SiH3SiH2 adsorbed on W(110) was studied in rev-vdW-DF2 (remark: an adsorbate has partly split), where its shortest Si-W distance (adsorbate Si, surface W) equals 2.50 Å, its shortest H-W distance (adsorbate H, surface W) equals 1.82 Å, its d_max(Si-H) within the adsorbate equals 1.79 Å and its d(Si–Si) in the adsorbate equals 2.87 Å.